Task: estimate the Boltzmann equation in the hybrid HSE06 result for double perovskite La2MgSnO6.
Answer: proportion of lattice thermal conductivity due to interband phonon tunnelling at room temperature (Boltzmann transport, HSE06) 8.89 %, ratio of maximum to minimum directional lattice thermal conductivity at room temperature from the Boltzmann transport equation with HSE06 1.23, HSE06 lattice thermal conductivity along the least conductive direction at room temperature 4.01 W/(m·K), phonon ⟨Γ/ω⟩ at room temperature (HSE06, BTE) 2.64 % and orientationally averaged κ_ph at room temperature from the BTE with HSE06 force constants 4.50 W/(m·K)

Task: estimate the r2SCAN meta-GGA result for monoclinic Cu2ScSe3 (C2/m).
Answer: cutoff MFP giving half of the total lattice thermal conductivity at room temperature by the BTE with the r2SCAN meta-GGA 38.7 nm and 4-phonon to total scattering rate ratio for heat-carrying modes (phonon BTE, r2SCAN, 300 K) 9.7 %

Task: estimate the r²SCAN+rVV10 result for monoclinic Ho3ONSe2 (C2/m).
Answer: ΔH_f -2.65 eV atom⁻¹

Task: estimate the r2SCAN meta-GGA result for orthorhombic HfTi3C4 (021) (Cmmm).
Answer: work function 4.43 eV